DFT results

o-hafnium oxide (Pca2_1, #29), O–O defect pair (O_{i}–O_{i}), charge +1, spin 1/2, about C1 symmetry, nucleus: Hf with 8 O at 1.99 to 2.28 Å, 2.97 Å from the atom with the most spin
functional: r²SCAN on HSE06 geometries
remark: this charge is never the stable one; the electron may be partly the host's own; the isotropic part lacks core polarization
¹⁷⁷Hf Fermi contact hyperfine interaction: 9.38 MHz
dipolar ¹⁷⁷Hf hyperfine coupling constant T (A∥ = a_iso + 2T): 1.72 MHz

HfZrO4 (HZO) (Pc, #7), La–H defect pair (La_{Zr}–H_{i}), polar orthorhombic phase, Hf and Zr in alternate (001) planes, charge +1, spin 1/2, about C1 symmetry, nucleus: Hf with 7 O at 2.01 to 2.28 Å, 4.01 Å from the atom with the most spin
functional: HSE06
remark: a lower, rearranged state exists; the isotropic part lacks core polarization
¹⁷⁷Hf Fermi contact hyperfine interaction: 16.5 MHz
dipolar ¹⁷⁷Hf hyperfine coupling constant T (A∥ = a_iso + 2T): 5.00 MHz